DFT results

## gas-phase dissociation SnMeI2 → SnMeI + I
r2SCAN-D4//ωB97X-D3(BJ) results
remark: not checked against measurements
bond dissociation energy at 0 K: 1.61 eV

## gas-phase dissociation SiF3(NMe2) → SiF2(NMe2) + F
B2GP-PLYP-D3(BJ)//ωB97X-D3(BJ) results
remark: not checked against measurements
bond dissociation energy at 0 K: 6.91 eV

## the gas-phase dissociation Ta(O)H(OiPr)2 → TaH(OiPr)2 + O
r2SCAN-D4//ωB97X-D3(BJ) results
remark: not checked against measurements; a ground state's spin is unsure
bond dissociation energy at 0 K: 8.53 eV

## the gas-phase dissociation disilazane → SiH3NHSiH2 + H
PBE0-D3(BJ)//ωB97X-D3(BJ) results
remark: not checked against measurements
bond dissociation energy at 0 K: 3.66 eV

## the gas-phase dissociation AsH2Me → AsHMe + H
r2SCAN-D4//ωB97X-D3(BJ) results
remark: not checked against measurements
bond dissociation energy at 0 K: 3.01 eV

## gas-phase bond fission of HfH$_2$Cl$_2$ yielding HfHCl$_2$ + H
B2GP-PLYP-D3(BJ)//ωB97X-D3(BJ) results
remark: not checked against measurements
bond dissociation energy at 0 K: 3.23 eV

## the gas-phase dissociation MoCl2(PMe3)2 → MoCl(PMe3)2 + Cl
B2GP-PLYP-D3(BJ)//ωB97X-D3(BJ) results
remark: not checked against measurements; a ground state's spin is unsure
bond dissociation energy at 0 K: 4.53 eV

## gas-phase bond fission of AlOI yielding AlI + O
B2GP-PLYP-D3(BJ)//ωB97X-D3(BJ) results
remark: not checked against measurements
bond dissociation energy at 0 K: 4.48 eV

## gas-phase dissociation tBuI → tBu + I, parent molecule: tert-butyl iodide
CCSD(T)//ωB97X-D3(BJ) results
remark: not checked against measurements
bond dissociation energy at 0 K: 2.30 eV

## the gas-phase dissociation SiH(OMe)3 → Si(OMe)3 + H
B2GP-PLYP-D3(BJ)//ωB97X-D3(BJ) results
remark: not checked against measurements
bond dissociation energy at 0 K: 4.04 eV

## gas-phase bond fission of BHBr yielding BBr + H
r2SCAN-D4//ωB97X-D3(BJ) results
remark: not checked against measurements
bond dissociation energy at 0 K: 3.06 eV

## gas-phase dissociation PH(NMe2) → PH + NMe2
CCSD(T)//ωB97X-D3(BJ) results
remark: not checked against measurements
bond dissociation energy at 0 K: 2.90 eV

## fragmentation of PbH into lead and hydrogen atoms in the vapor phase
CCSD(T)//ωB97X-D3(BJ) results
remark: not checked against measurements; an atom's spin-orbit lowering may be too small
bond dissociation energy at 0 K: 1.94 eV

## gas-phase bond fission of ZrH$_2$ yielding ZrH + H
ωB97M-V//ωB97X-D3(BJ) results
remark: not checked against measurements; a ground state's spin is unsure
bond dissociation energy at 0 K: 3.05 eV

## the gas-phase dissociation TiI → Ti + I
CCSD(T)//ωB97X-D3(BJ) results
remark: not checked against measurements; includes a large, rough spin-orbit shift; a ground state's spin is unsure
bond dissociation energy at 0 K: 2.76 eV

## gas-phase dissociation SnH2(thf) → SnH2 + THF, thf: tetrahydrofuran
B2GP-PLYP-D3(BJ)//ωB97X-D3(BJ) results
remark: not checked against measurements
bond dissociation energy at 0 K: 0.76 eV